{"formula": "bixbyite In2O3", "sg": "Ia-3", "case": "N on O's site, charge +3, spin 1, about C1 symmetry, nucleus: In with 5 O at 2.06 to 2.37 Å and 1 N at 2.32 Å, 2.32 Å from the atom with the most spin", "xc": "HSE06", "quadrupole coupling eQVzz/h of ¹¹⁵In [MHz]": 481, "field-gradient asymmetry η": 0.19, "net spin on the atom (in its Voronoi cell) [electrons]": 0.013, "net s spin on the atom (in its PAW sphere) [electrons]": -0.003, "net p spin on the atom (in its PAW sphere) [electrons]": -0.002, "net d spin on the atom (in its PAW sphere) [electrons]": 0.011}
{"formula": "InGaZnO4", "sg": "P2/m", "case": "Li on Zn's site, Ga and Zn ordered in rows, charge 0, spin 1/2, about C1 symmetry, nucleus: In with 6 O at 2.14 to 2.26 Å, 3.11 Å from the atom with the most spin", "xc": "PBEsol on HSE06 geometries", "quadrupole coupling eQVzz/h of ¹¹⁵In [MHz]": 203, "net spin on the atom (in its Voronoi cell) [electrons]": -0.001}